{"compound": "In-Zn-O in the amorphous phase (In:Zn at. ratio 1:3)", "system": "O atom (bonded to 2 In and 2 Zn; 3.16 Å from the defect) at an O vacancy (charge +2; the missing O was bonded to 3 In and 1 Zn; nearest metals In at 2.0 Å, Zn at 2.3 Å, In at 2.4 Å, In at 2.7 Å and In at 3.5 Å)", "method": "r2SCAN", "remark": "such values missed their lab check; a learned potential made the glass; includes a lasting rearrangement of the glass", "C_Q(¹⁷O) [MHz]": 2.58, "η (EFG)": 0.36}
{"compound": "Ga-Zn-O in the amorphous phase (Ga:Zn at. ratio 1:5)", "system": "O atom (bonded to 2 Ga and 1 Zn; 3.72 Å from the defect) at an O vacancy (charge +2; the missing O was bonded to 1 Ga and 3 Zn; nearest metals Zn at 2.2 Å, Zn at 2.4 Å, Zn at 2.8 Å, Ga at 2.9 Å and Ga at 3.1 Å)", "method": "HSE06 on r²SCAN geometries", "remark": "such values missed their lab check; a learned potential made the glass; includes a lasting rearrangement of the glass", "C_Q(¹⁷O) [MHz]": 5.34}
{"compound": "a-InGaZnO (In:Ga:Zn = 1:3:6)", "system": "O atom (bonded to 1 Ga and 3 Zn; 3.42 Å from the defect) at interstitial H (charge -1; as a hydroxyl; nearest metals Zn at 2.6 Å, Zn at 2.6 Å, Zn at 2.6 Å, Ga at 2.6 Å and Zn at 2.8 Å)", "method": "r2SCAN", "remark": "such values missed their lab check; a learned potential made the glass; it may ionize in a larger cell; metals trap two of the electrons, and in HSE06 such forms are almost never as stable as charge +1; includes a lasting rearrangement of the glass", "C_Q(¹⁷O) [MHz]": -2.90, "η (EFG)": 0.72}
{"compound": "a-InGaZnO (In:Ga:Zn = 2:3:1)", "system": "O atom (bonded to 2 In and 1 Ga; 2.87 Å from the defect) at an O vacancy (charge +2; the missing O was bonded to 1 In, 2 Ga and 1 Zn; nearest metals Zn at 2.2 Å, Ga at 2.3 Å, Ga at 2.3 Å, In at 2.5 Å and Ga at 3.3 Å)", "method": "HSE06 on r²SCAN geometries", "remark": "such values missed their lab check; a learned potential made the glass; includes a lasting rearrangement of the glass", "C_Q(¹⁷O) [MHz]": 4.76}